Simulation summary

AM05 gives orthorhombic Zr2PbBaO6 in Pmm2 an electron effective mass of 0.69 m_e. GGA-PBEsol predicts that In3AlN4 in Cm (-0.75% biaxial strain in the (001) plane) has an electron effective mass of 0.07 m_e.